Simulation summary

Si on Hf's site near the interface of monoclinic HfO2(001) on amorphous SiO2, 3.9 Å into the monoclinic HfO2 from interface 1, at a site bonded to 7 O
functional: HISS
remark: one site in one model; the same calculation in HSE06 missed its lab check
defect level (0/-2) measured from the valence band edge of monoclinic HfO2: 5.68 eV